{"formula": "clean Ru(0001) vs. β-Si3N4(0001) (6.0 OH/nm², 6.0 NH/nm²)", "case": "initial uptake of tricarbonyl(trimethylenemethane)ruthenium with no inhibitor, precursor at 10 Pa", "xc": "transition-state theory on rev-vdW-DF2//r²SCAN+rVV10 (no better than guessing on published processes)", "remark": "this method missed its lab check on sticking probabilities; first steps on ideal surfaces, not a film's selectivity; the limits are for a further step that takes 1 s or no time; the slab has a lower form; this approach missed its lab check on selectivity; uptake on Ru(0001) may be too high; uptake on hydroxylated Si3N4 may be too low", "lower limit of log10(uptake rate on Ru(0001) / uptake rate on hydroxylated Si3N4) at 250 °C": 13.0, "lower limit of log10(uptake rate on Ru(0001) / uptake rate on hydroxylated Si3N4) at 350 °C": 11.6, "upper limit of log10(uptake rate on Ru(0001) / uptake rate on hydroxylated Si3N4) at 250 °C": 15.4, "upper limit of log10(uptake rate on Ru(0001) / uptake rate on hydroxylated Si3N4) at 350 °C": 14.6}